Computed values

We ran r2SCAN on r2SCAN+rVV10 geometries on the adsorbed product of the step SiHMe3 → SiMe3* + H* on bare Mo(110) (coverage 0.89 per nm²) (remark: the product may have lower forms) and found that its work function of the adsorbate-covered surface is 3.98 eV.
We ran r2SCAN on r2SCAN+rVV10 geometries on intact adsorbed RuO4 on pristine RuAl(110) (adsorbed at an areal density of 1.00/nm²) (remark: partly dissociated, with a bond stretched by over 18%; at best metastable, as a reacted form is lower) and found that its work function of the adsorbate-covered surface is 4.97 eV.
When reacted H2Se (split into Se (on Ru) and 2 × H (on Ru)) on adsorbate-free Ru (0001) facet (adsorbed at an areal density of 0.99/nm²) is calculated with r2SCAN on r2SCAN+rVV10 geometries (remark: other products may be lower), the work function of the adsorbate-covered surface is 5.02 eV.
When intact adsorbed hexafluoroacetylacetone (enol) on pristine NiAl(110) (adsorbed at an areal density of 1.08/nm²) is calculated with r2SCAN on r2SCAN+rVV10 geometries, the work function of the adsorbate-covered surface is 5.09 eV.